Computed values

## H/4H-SiC(0001) at a coverage of one H on every surface Si site, etch step (*C)2Si(OH)2 + H2O(g) → (*C)Si(OH)3 + *CH (H2O breaking the Si-C back bond; once the site has reacted with 1 H2O), 0.98 nm² cell
HSE06-D3(BJ)//r²SCAN+rVV10 results
remark: r2SCAN+rVV10 missed its lab check on barriers; on the hexagonally stacked one of this polytype's two terraces
activation energy from the adsorbed state: 2.28 eV
ΔETS vs. isolated reactants: 1.89 eV
energy barrier for the reverse reaction: 2.32 eV

## surface reaction SiH2I2* → SiHI2* + H* over IrSi(011), Si-terminated, axes b < a < c, with a preadsorbed Si density of 7.6 per nm², 1.57 nm² cell
RPBE//rev-vdW-DF2 results
remark: not checked against measurements
reaction energy at infinite separation of the adsorbed species: -1.67 eV

## α-cristobalite SiO2(101) slab with single (Q3) silanols at a coverage of 4.9 nm⁻², Si atom (in a molecule with no bond to the surface; bonded to 3 H and N) of intact adsorbed SiH3(NMe2), coverage 0.61 per nm²
r²SCAN on r²SCAN+rVV10 geometries results
Si Bader charge (ground state): 2.72 e
QTAIM charge of Si in the presence of the core hole, including the hole's charge: 2.07 e
Bader electron gain ΔN of the adsorbate in response to core ionization (overestimates the transferred charge): 0.06

## parallel-aligned van der Waals bilayer of MoSi2N4 with an AbBcBbA bottom layer and a BcCaCcB top layer, at +4% biaxial strain, sites lettered from the bottom, anions in capitals
rev-vdW-DF2 with spin-orbit coupling results
remark: not checked against measurements
VBM at Γ relative to the vacuum level above: -5.109 eV
proportion of the valence-band-edge state localised in layer 1 from the bottom: 97 %
proportion of the valence-band-edge state localised in layer 2 from the bottom: 3 %
conduction band minimum at K relative to the top vacuum level: -4.345 eV
layer-resolved CBM weight (layer 1, numbered bottom to top): 0.00 %
layer-resolved CBM weight (layer 2, numbered bottom to top): 100 %

## InAlP2 (P-4m2) with 3.12% of the P sites occupied by S (6.8×10²⁰ cm⁻³), ordered alloy, periodic array of neutral dopants, at the undoped r2SCAN lattice, no spin-orbit coupling
TASK on r²SCAN geometries results
remark: not checked against measurements
n/ND: 1

## amorphous Ga-Zn oxide (Ga:Zn = 1:2), Zn atom (bonded to 4 O and 1 H; to 4 O without the defect; 1.82 Å from the defect) at an O vacancy holding one H (charge -1; as H on metal; the missing O was bonded to 4 Zn; nearest metals Zn at 1.8 Å, Zn at 1.8 Å, Zn at 2.0 Å, Zn at 2.2 Å and Ga at 3.1 Å)
HSE06 on r²SCAN geometries results
remark: such values missed their lab check; a learned potential made the glass; it may ionize in a larger cell; metals trap two of the electrons, and in HSE06 such forms are almost never as stable as charge +1
⁶⁷Zn NQCC (C_Q): -13.3 MHz

## corundum (aluminum oxide), Hf replacing Al adjacent to Mg replacing Al, charge -1, spin 1/2, about C3 symmetry, nucleus: O with 3 Al at 1.83 to 1.96 Å and 1 Hf at 2.05 Å, 2.05 Å from the atom with the most spin, mean of 3 alike
PBEsol on HSE06 geometries results
¹⁷O hyperfine coupling (Axx + Ayy + Azz)/3: -1.68 MHz
axial component of the ¹⁷O hyperfine tensor, (A∥ − A_iso)/2: -2.77 MHz
¹⁷O NQCC: 2.49 MHz
N↑ − N↓ in the atom's Voronoi cell: 0.043 electrons

## a-InGaO (In:Ga = 1:5), O atom (neighbours Ga at 1.87 Å (which has 4 O), Ga at 1.87 Å (4 O), Ga at 2.27 Å (5 O); 2.55 Å from the defect) at an O vacancy holding one H (charge 0; as H on metal; the missing O was bonded to 3 Ga; nearest metals Ga at 2.1 Å, Ga at 2.3 Å, Ga at 2.5 Å, Ga at 3.2 Å and In at 3.4 Å)
HSE06 on r²SCAN geometries results
remark: not checked against measurements; a learned potential made the glass; this form is never the stable one in HSE06
oxygen-17 isotropic hyperfine coupling (HFC): -77.0 MHz
principal ¹⁷O hyperfine coupling constant of smallest magnitude: -65.0 MHz
¹⁷O HFC tensor principal value of intermediate magnitude: -65.0 MHz
largest-magnitude ¹⁷O A-tensor principal component: -101 MHz

## water-induced Si–O bond scission in aqueous Si(OH)F2-OSiH3 (a molecular model of SiO2), 1 further explicit water, in pure water, associative path
r²SCAN-D4/SMD//B3LYP-D4 results
remark: this method missed its lab check
ΔG‡ at 25 °C (maximum rise in G from the reactants or any prior minimum): 57.5 kJ mol⁻¹
log10 of the Eyring rate constant per bond (s⁻¹) in pure water at 25 °C: 2.7

## gaseous GaF3, name: gallium trifluoride
binary-encounter-Bethe (BEB) theory on G0W0 levels//ωB97X-D3(BJ) results
remark: not checked against measurements
Maxwellian-averaged ionization rate coefficient at an electron temperature of 2 eV: 1.4e-17 m³/s
Maxwellian-averaged ionization rate coefficient at an electron temperature of 3 eV: 2.6e-16 m³/s
Maxwellian-averaged ionization rate coefficient at an electron temperature of 5 eV: 3.1e-15 m³/s
Maxwellian-averaged ionization rate coefficient at an electron temperature of 10 eV: 2.5e-14 m³/s

## aminated monoclinic HfO2(001), with 3.8 bridging NH2 and 3.8 bridging OH per nm², after adding 3.8 HF per nm², one impact of a neutral 50 eV Ar atom, incident along the normal, on a line that passes 0.12 Å from F 0.3 Å above the top and 1.94 Å from Hf 0.8 Å below the top, slab at 0 K, at the moment of the greatest force on the projectile
r²SCAN+rVV10 on r²SCAN geometries results
remark: not checked against measurements; one trajectory, not a mean
potential energy with respect to the substrate at rest and the projectile at infinite separation: 17.74 eV

## [Ce(H3SiO4)2(H2O)6]²⁺ dissolved in water, dodecahedral, singlet, ligand bound by 2 O, protonated at O ×6; ligand, in any protonation state: silicate
B3LYP-D4/C-PCM with 12 explicit outer waters results
Ce–O(ligand) distance (mean): 2.131 Å
mean Ce–O(aqua) distance: 2.546 Å
H-bond count with outer waters (solute as donor): 11
hydrogen-bond number NHB (donor: outer waters, acceptor: solute): 5

## crystalline germanium (Fd-3m) doped to 1.4×10²¹ cm⁻³ with substitutional beryllium (3.12 atomic percent), periodic array of neutral dopants, at the undoped r2SCAN lattice, no spin-orbit coupling, conduction band edge taken at L
TASK on r²SCAN geometries results
remark: the same calculation in HSE06 missed its lab check; the band edge that is followed isn't the host's outermost in this method
computed bandgap shift of the undoped host with the same number of holes and a uniform compensating background: 0.033 eV

## bare Al(111), ordered monolayer of the alcohol C12H26O (R-OH → RO* + ½ H2, R = dodecyl), 4.84 molecules per nm², 1 per cell
rev-vdW-DF2 results
gauche defect count of the molecular tails: 0 per cell
average number of bonds between adsorbate and surface, Nb: 3 per molecule
average distance from the adsorbate's O to the surface Al atoms it is bonded to: 2.06 Å

## Al2O3/As-terminated In0.5Ga0.5As(001), As atom (bonded to 1 H at 1.51 Å, 1 As at 2.44 Å, 1 Ga at 2.50 Å and 1 In at 2.71 Å; bonded to the added H; 1.4 Å into the In0.5Ga0.5As from the interface) at a regular As-As bond with added 2 H (charge +2; 1.1 Å into the In0.5Ga0.5As from the interface) in a stack
PBEsol ΔSCF on HSE06 geometries results
remark: atoms' shifts narrowly missed their lab check; one small model of the interface; the alloy is an ordered stand-in; atoms move off their sites
As 3d XPS chemical shift relative to the average binding energy inside defect-free In0.5Ga0.5As: 1.43 eV
As 3d core-level shift in the initial-state approximation, relative to the average for atoms inside the In0.5Ga0.5As in the absence of the defect: 1.24 eV
As 3d CLS, final-state term (zero at the mean line inside defect-free In0.5Ga0.5As): 0.19 eV

## amorphous phase of ZnSnO3, reaction Sn-O + NH3 → Sn-NH2 + H-O of one molecule with one Sn-O bond, at one 2.04 Å bond picked as typical, with the attacked Sn bonded to 6 O, and the leaving O to 2 Sn and 1 Zn at angles of 127° and 128° to the bond
transition-state theory on r²SCAN+rVV10 results
remark: not checked against measurements; a learned potential made the glass; other bonds change too; may be several orders of magnitude too high; the search is unsure in glasses with a metal; rough, as the saddle's unstable mode wasn't resolved; includes a lasting rearrangement of the glass; a higher saddle may lie on the way; no tunnelling or back reaction
reaction rate per bond at 25 °C in equilibrium with a gas reservoir at 1 bar (log10 of the value in s⁻¹): -36.2

## gas-phase dissociation RhCp(vtms)(CO) → RhCp(vtms) + CO, vtms: vinyltrimethylsilane
PBE0-D3(BJ)//ωB97X-D3(BJ) results
remark: not checked against measurements
D_0: 1.85 eV

## trigonal tellurium, Ag interstitial
r²SCAN+rVV10 results
silver Bader net charge at a total defect charge of +1: 0.18 e

## HfZrO4 (HZO) in Pc, Al replacing Hf adjacent to Si replacing Hf, polar orthorhombic phase, Hf and Zr in alternate (001) planes, charge -1, C1 symmetry, local vibrational mode: the 2nd highest of 3, mainly a stretch of O-Si
r2SCAN meta-GGA results
fraction of the mode's kinetic energy on one O atom 1.65 Å from the defect Si atom: 0.53
fraction of the mode's kinetic energy on one O atom 1.64 Å from the defect Si atom: 0.22
mode kinetic energy fraction on the defect Si: 0.17
fraction of the mode's kinetic energy on one O atom 1.68 Å from the defect Si atom: 0.03

## Al solute at the Ir(111)∥BLG coincidence-lattice interface, one solute atom per 0.83 nm², matched at 13:16 surface cells, rotated by 13.9°, graphene strained by -0.5% and -0.5%
rev-vdW-DF2 results
remark: the same calculation in r2SCAN missed its lab check; an idealized interface, with no sites tried inside the graphene
Rice-Wang ΔW_sep per solute, solute retained on the cleaved Ir surface (< 0 embrittling): -0.06 eV

## an intermediate of the gas-phase silylation Cu(dmap)2 + SiH2Cl2 → Cu(SiHCl2)(dmap) + Hdmap, doublet, whose only reacting bonds are the old Cu-O and the new H-O; Hdmap: 1-dimethylamino-2-propanol, dmap: 1-dimethylamino-2-propoxide
r²SCAN-D4//ωB97X-D3(BJ) results
remark: not checked against measurements
ΔH(298 K) relative to separated reactants: 43.9 kJ mol⁻¹

## oxygen diffusion from below toward the Ru(10-11) surface, 1.5 O atoms/nm², from its most stable site up to 2.15 Å deep to that on the surface
RPBE + harmonic transition-state theory on rescaled rev-vdW-DF2 geometries and vibrations results
remark: the same calculation in rev-vdW-DF2 missed its lab check
common logarithm of the first-order rate constant (s⁻¹) at 200 °C: 13.0
common logarithm of the first-order rate constant (s⁻¹) at 300 °C: 13.0
common logarithm of the first-order rate constant (s⁻¹) at 400 °C: 13.1

## Y at the Σ13 (320)[001] symmetric tilt grain boundary in fcc Cu, most stable site, one solute atom per 0.69 nm²
r2SCAN meta-GGA results
nearest Cu neighbour distance from the Y solute: 2.77 Å
q_Bader of the Y solute: 1.64 e
Voronoi polyhedral volume of the Y solute atom: 15.9 Å3

## GaAs (gallium(III) arsenide), N replacing As adjacent to Te replacing As, charge +1
r2SCAN meta-GGA results
net Bader charge of one gallium atom located 1.4 Å from the centre of the defect: 0.87 e
mean Bader charge on 2 Ga atoms at 2.9 Å from the defect centre: 0.87 e
mean Bader charge on 2 Ga atoms at 3.4 Å from the defect centre: 0.64 e
net Bader charge of one gallium atom located 3.9 Å from the centre of the defect: 0.85 e
mean Bader charge on 2 As atoms at 4.4 Å from the defect centre: -0.67 e
net Bader charge of one gallium atom located 4.5 Å from the centre of the defect: 0.65 e

## zircon-type ZrSiO4, Zn replacing Si
r²SCAN with HSE06 band edges + a polaron self-interaction correction results
remark: may be too deep; the host's gap may be too narrow; the carriers probably lie mostly on the host's atoms
charge-state transition level (-/2-) referenced to the VBM: 2.04 eV
charge-state transition level (-/2-) under the CBM: 4.41 eV

## the reaction C6H6* → cyclo[CCHCHCHCHCH]* + H* on Si-terminated Mo5Si3(110)
RPBE//rev-vdW-DF2 results
remark: not checked against measurements
reaction energy at infinite separation of the adsorbed species: -0.61 eV

## vapor-phase conversion of AlF3 and BBr3 into AlBrF2 and BBr2F by exchange of ligands
PW6B95-D3(BJ)//ωB97X-D3(BJ) results
remark: not checked against measurements
TS enthalpy at 298 K relative to separated reactants (singlet pathway, step 2 of 2): -74.6 kJ mol⁻¹

## bilayer of HfSSe (Se-Hf-S from the bottom) on HfSSe (S-Hf-Se from the bottom) with its upper layer shifted 5/12 of the cell's long diagonal from AbC CaB stacking, sites lettered from the bottom, anions in capitals, AbC AbC is at 1/3
r²SCAN+rVV10 results
remark: not checked against measurements
ΔE relative to AbC AbC stacking: 11.79 meV per unit cell
interlayer distance between facing atomic planes: 3.202 Å

## a-InGaO (In:Ga = 1:2), O atom (bonded to 1 In and 2 Ga at 1.82 to 2.33 Å), defect-free, quenched sample 8
r2SCAN meta-GGA results
remark: such values missed their lab check; a learned potential made the glass
oxygen-17 quadrupolar coupling C_Q: 6.06 MHz
η (EFG): 0.49

## a-InGaO (In:Ga = 1:1), In atom (bonded to 4 O; to 5 O without the defect; 2.63 Å from the defect) at an O vacancy (charge +2; the missing O was bonded to 3 In and 1 Ga; nearest metals In at 2.3 Å, Ga at 2.4 Å, In at 2.6 Å, In at 2.8 Å and In at 3.8 Å)
HSE06 on r²SCAN geometries results
remark: such values missed their lab check, which had only other elements; a learned potential made the glass
¹¹⁵In nuclear quadrupole coupling constant (C_Q): 273 MHz

## splitting of Si(CH3)2(OH)–OSiH3 (a cluster mimicking low-k organosilica) at the Si–O bond by H3PO4 and H3O⁺ acting together in water, 3 further explicit waters, etchant at 1 mol/L, its parts already together, direct path with no adduct
B3LYP-D4/C-PCM results
remark: this method missed its lab check
Gibbs energy change at 25 °C on going from the structure at the foot of the ωB97M-V barrier to the one at its top: 88.1 kJ mol⁻¹

## Mo (molybdenum) in Im-3m, Cl-S pair (Cl on Mo's site and S on Mo's site), 108-site supercell, 4.49 Å apart, on lattice sites 4.46 Å apart, sharing 1 host neighbour
PBEsol on rescaled r²SCAN geometries results
remark: the same calculation in r2SCAN missed its lab check on indium's pairs in Cu and Ag; may not be converged with the k-mesh
binding energy Eb (positive values indicate an attractive interaction): -0.012 eV